DFT results

amorphous ternary oxide containing indium and zinc in a mole ratio of 1 to 1, O atom (bonded to 1 In and 2 Zn; to 2 In and 2 Zn without the defect; 2.84 Å from the defect) at an O vacancy with one H 3.4 Å away (charge -1; as H on metal; the missing O was bonded to 3 In and 1 Zn; the metals nearest to the vacant site are Zn at 1.6 Å, In at 1.9 Å, In at 1.9 Å, In at 2.8 Å and In at 3.4 Å) | HSE06 on r2SCAN geometries (remark: such values missed their lab check; a learned potential made the glass; it may ionize in a larger cell; metals trap two of the electrons, and in HSE06 such forms are almost never as stable as charge +1) | ¹⁷O quadrupole coupling constant (C_Q): 5.50 MHz
amorphous multicomponent oxide with In, Ga and Zn cations in a mole ratio of 1:4:1, O atom (bonded to 3 Ga; 3.91 Å from the defect) at interstitial H (charge +1; as a hydroxyl; nearest metals Zn at 2.4 Å, Ga at 2.5 Å, Ga at 2.5 Å, In at 2.7 Å and In at 2.8 Å) | LAK on r2SCAN geometries (remark: such values missed their lab check; a learned potential made the glass; the sign means little, as η is near 1) | ¹⁷O quadrupole coupling constant (C_Q): 2.72 MHz
amorphous Ga-Zn oxide (Ga:Zn = 1:5), O atom (bonded to 4 Zn; 3.16 Å from the defect) at an O vacancy (charge 0; the missing O was bonded to 5 Zn; nearest metals Zn at 1.9 Å, Zn at 2.0 Å, Zn at 2.1 Å, Zn at 2.4 Å and Zn at 2.6 Å) | HSE06 on r2SCAN geometries (remark: such values missed their lab check; a learned potential made the glass) | ¹⁷O quadrupole coupling constant (C_Q): -2.98 MHz
amorphous ternary oxide containing indium and gallium in a mole ratio of 1 to 1, O atom (bonded to 1 In and 2 Ga; 2.67 Å from the defect) at an O vacancy (charge 0; the missing O was bonded to 1 In and 2 Ga; nearest metals In at 1.5 Å, Ga at 1.8 Å, Ga at 2.5 Å, Ga at 3.0 Å and Ga at 3.6 Å) | LAK on r2SCAN geometries (remark: such values missed their lab check; a learned potential made the glass) | ¹⁷O quadrupole coupling constant (C_Q): 5.56 MHz